Calculated properties

[r2SCAN+SOC] AuTe2S [Cm, no. 8]: volume = 27.2 Å³/atom
[DFT-LDA] gallium aluminum phosphide GaAl2P3 [P3m1, no. 156], +2% uniaxial strain parallel to [0001]: volume = 20.3 Å³/atom